Simulation summary

DFT (PBEsol) predicts that a film, in (11-20) orientation, of V3PO7 (approximately 8 Å thick, indexed in the ordered unit cell, with Mn on the outermost V sites) has a maximum site-projected spin moment of 4.039 Bohr magnetons.

r2SCAN meta-GGA gives a neutral In vacancy (site 1 of 2) in CsLaIn2Br6 (space group R3) (30-atom cell) a maximum site-projected spin moment of 0.378 Bohr magnetons.

r2SCAN+rVV10 predicts that a (010) slab of Ag2MnCr2S6 (space group C2/m) (t_film = 5.1 Å) (remark: doubtful: the run may have ended in a false, metastable or unconverged electronic or spin state) has a maximum site-projected spin moment of 3.399 Bohr magnetons.

r2SCAN+D3(BJ) gives RbNaIrF6 (space group P312) a maximum site-projected spin moment of 0.609 Bohr magnetons.

HSE06 hybrid DFT gives a (100) slab of VBiO3 (space group Pnma) (t_film = 5.6 Å) a maximum site-projected spin moment of 1.423 Bohr magnetons.

HSE06 hybrid DFT gives the (010) surface of MnCo3Ga2 (space group Cmmm) (11.9 Å film) a maximum site-projected spin moment of 3.549 Bohr magnetons.

r2SCAN meta-GGA gives a (110) slab of HoPO4 (space group I41/amd) (t_film = 9.8 Å) a maximum site-projected spin moment of 3.903 Bohr magnetons.

r2SCAN meta-GGA predicts that MgVO2 (space group C2/m) has a maximum site-projected spin moment of 2.278 Bohr magnetons.

DFT (PBEsol) gives a (100) slab of Co3Cu4 (space group I4mm) (t_film = 5.0 Å) a maximum site-projected spin moment of 1.825 Bohr magnetons.

HSE06 hybrid DFT gives a (11-20) slab of MgCrF6 (space group P312) (t_film = 12.0 Å) a maximum site-projected spin moment of 1.809 Bohr magnetons.

DFT-LDA predicts that Rb3IrO4 (space group I4/mmm) has a maximum site-projected spin moment of 0.929 Bohr magnetons.

HSE06 hybrid DFT gives BaVAs2O8 (space group C2/m) a maximum site-projected spin moment of 0.855 Bohr magnetons.

DD-r2SCANH predicts that a neutral Ti-site vacancy (site 2 of 2) in HfTi2SiO8 (space group Imm2) (48-atom simulation cell) (remark: doubtful: the cell's symmetry or starting geometry may have kept it from a lower structure) has a maximum site-projected spin moment of 0.580 Bohr magnetons.

HSE06 hybrid DFT gives scheelite-type UGeO4 a maximum site-projected spin moment of 1.692 Bohr magnetons.

HISS gives a (010) slab of FeGeOS (space group P212121) (t_film = 3.6 Å) a maximum site-projected spin moment of 1.775 Bohr magnetons.

BLYP gives Li2MgCoF6 (space group R3) a maximum site-projected spin moment of 2.682 Bohr magnetons.

N12-SX gives Sr12Cd8GeP15 (space group Cm) (remark: doubtful) a maximum site-projected spin moment of 0.063 Bohr magnetons.

PBEsol+U predicts that Sc2VAlO6 (space group R3) has a maximum site-projected spin moment of 1.840 Bohr magnetons.

DFT (PBEsol) predicts that a film, in (100) orientation, of Ba2TiSe4 (approximately 7 Å thick, indexed in the ordered unit cell, with Te on the outermost Se sites) (remark: doubtful: the smearing may have much effect on the result) has a maximum site-projected spin moment of 0.153 Bohr magnetons.

mBJ predicts that vanadium incorporated on the W sublattice in double perovskite Ba2ZnWO6 (1-in-4 replacement) has a maximum site-projected spin moment of 0.155 Bohr magnetons.

DFT (PBEsol) predicts that a (010) slab of GdO2 (space group C2/m) (t_film = 5.8 Å) has a maximum site-projected spin moment of 6.851 Bohr magnetons.

HSE03 gives a sheet of CrMn3Te8 (space group R-3m) (1 layer) a maximum site-projected spin moment of 3.900 Bohr magnetons.

HSE06 hybrid DFT gives Ru incorporated on the Ag sublattice in delafossite AgInO2 (space group R-3m) (1-in-7 replacement) (remark: doubtful: differences from other cells or methods may come from unequal k-meshes, smearings or other settings) a maximum site-projected spin moment of 1.745 Bohr magnetons.

HSE12 predicts that a sheet of AuCoF6 (space group P-1) (3 layers) has a maximum site-projected spin moment of 3.283 Bohr magnetons.

r2SCAN+rVV10 predicts that the (001) surface of NiVO4 (space group C2/m) (6.0 Å film) has a maximum site-projected spin moment of 0.940 Bohr magnetons.

r2SCAN meta-GGA predicts that a (11-20) slab of GdTlSe2 (space group R-3m) (t_film = 6.2 Å) has a maximum site-projected spin moment of 6.778 Bohr magnetons.

r2SCAN meta-GGA predicts that TbPtSb (space group F-43m) has a maximum site-projected spin moment of 5.870 Bohr magnetons.

r2SCAN meta-GGA predicts that La2CoCrO6 (space group R-3) (remark: doubtful: the moment doesn't fit the electron count, so bands are partly filled on this k-mesh) has a maximum site-projected spin moment of 2.991 Bohr magnetons.

HISS predicts that VNbO4 (space group Cm) has a maximum site-projected spin moment of 1.545 Bohr magnetons.

r2SCAN meta-GGA predicts that SbVO4 (space group P21/c) (remark: not the ground state) has a maximum site-projected spin moment of 1.640 Bohr magnetons.

HSE06 hybrid DFT gives GdZnAsO (space group P4/nmm) a maximum site-projected spin moment of 6.848 Bohr magnetons.

DD-RSH-CAM predicts that Mo incorporated on the Zr sublattice in orthorhombic SrZrO3 (space group Pnma) (25% Mo substitution) (remark: doubtful: differences from other cells or methods may come from unequal k-meshes, smearings or other settings) has a maximum site-projected spin moment of 1.276 Bohr magnetons.